Calculated properties

| Compound | Symmetry | Case | Functional | Result | measured |
|---|---|---|---|---|---|
| magnesite (MgCO3) | No. 167 | for T = 300 K | r2SCAN | κL along a 18 W/mK; lattice thermal conductivity κl in the b direction 18 W/mK; κL,c 18 W/mK | thermal conductivity 5.83 W/(m K) (magnesite, polycrystal, 298 K), thermal conductivity 5.83 W/(m K) (magnesite, polycrystal, 298 K, average over crystal orientations) |
| tetragonal LuOBr | No. 129 | for T = 600 K | r²SCAN+rVV10 | κL along a 3.8 W/mK; lattice thermal conductivity κl in the b direction 3.8 W/mK | - |
| monoclinic YLiO2 | No. 14 | for T = 300 K | r2SCAN | κL along a 7.4 W/mK; lattice thermal conductivity κl in the b direction 7.0 W/mK; κL,c 6.3 W/mK | - |
| monoclinic ThTe2I2 | No. 12 | for T = 600 K | r²SCAN+rVV10 | κL along a 0.43 W/mK; lattice thermal conductivity κl in the b direction 0.60 W/mK; κL,c 0.27 W/mK | - |
| Mg2Si5N8 | Cc | at 600 K | r2SCAN | phonon thermal conductivity (κph) 5.0 W/mK; monoisotopic lattice thermal conductivity 5.0 W/mK; lattice thermal conductivity including grain-boundary scattering (100 nm grains) 3.6 W/mK; thermal diffusivity due to phonons 1.6 mm²/s; volumetric heat capacity at constant volume 3.10 MJ/(m³ K); specific-heat-weighted anharmonic phonon linewidth in percent of frequency 2.9 | - |
| triclinic Ge2S5 | No. 2 | for T = 300 K | r²SCAN+rVV10 | κL along a 1.3 W/mK; lattice thermal conductivity κl in the b direction 0.73 W/mK; κL,c 0.79 W/mK | - |
| monoclinic KGeH | No. 11 | for T = 300 K | r²SCAN+rVV10 | phonon thermal conductivity (κph) 2.9 W/mK; monoisotopic lattice thermal conductivity 2.9 W/mK; lattice thermal conductivity including grain-boundary scattering (100 nm grains) 2.1 W/mK; thermal diffusivity due to phonons 2.1 mm²/s; volumetric heat capacity at constant volume 1.38 MJ/(m³ K); specific-heat-weighted anharmonic phonon linewidth in percent of frequency 2.7 | - |
| hexagonal SrAs2O6 | No. 193 | for T = 600 K | r2SCAN | phonon thermal conductivity (κph) 7.3 W/mK; monoisotopic lattice thermal conductivity 7.3 W/mK; lattice thermal conductivity including grain-boundary scattering (100 nm grains) 5.6 W/mK; thermal diffusivity due to phonons 2.4 mm²/s; volumetric heat capacity at constant volume 3.00 MJ/(m³ K); specific-heat-weighted anharmonic phonon linewidth in percent of frequency 2.1 | - |
| CsPaOS2 | P21/m | at 300 K | r²SCAN+rVV10 | phonon thermal conductivity (κph) 1.1 W/mK; monoisotopic lattice thermal conductivity 1.1 W/mK; lattice thermal conductivity including grain-boundary scattering (100 nm grains) 0.93 W/mK; thermal diffusivity due to phonons 0.85 mm²/s; volumetric heat capacity at constant volume 1.27 MJ/(m³ K); specific-heat-weighted anharmonic phonon linewidth in percent of frequency 3.9 | - |
| tetragonal Gd2Ge2O7 | No. 92 | for T = 300 K | r2SCAN | phonon thermal conductivity (κph) 3.4 W/mK; monoisotopic lattice thermal conductivity 3.4 W/mK; lattice thermal conductivity including grain-boundary scattering (100 nm grains) 2.4 W/mK; thermal diffusivity due to phonons 1.4 mm²/s; volumetric heat capacity at constant volume 2.32 MJ/(m³ K); specific-heat-weighted anharmonic phonon linewidth in percent of frequency 2.1 | - |
| tetragonal GaAg2BS4 | No. 82 | for T = 300 K | r2SCAN | κL along a 1.0 W/mK; lattice thermal conductivity κl in the b direction 1.0 W/mK; κL,c 0.79 W/mK | - |
| rhombohedral SiAsTe3 | No. 148 | for T = 300 K | r²SCAN+rVV10 | phonon thermal conductivity (κph) 1.7 W/mK; monoisotopic lattice thermal conductivity 1.7 W/mK; lattice thermal conductivity including grain-boundary scattering (100 nm grains) 1.2 W/mK; thermal diffusivity due to phonons 1.3 mm²/s; volumetric heat capacity at constant volume 1.31 MJ/(m³ K); specific-heat-weighted anharmonic phonon linewidth in percent of frequency 4.4 | - |